Computed values

## Zr at the Σ5 (310)[001] symmetric tilt grain boundary in fcc Cu, substituting on the most compressed Cu site, one solute atom per 0.81 nm²
r²SCAN results
remark: this method missed its lab check; the solute relaxes over 1 Å off that site
segregation energy from substitutional solution in bulk copper (negative when the solute is bound): -0.22 eV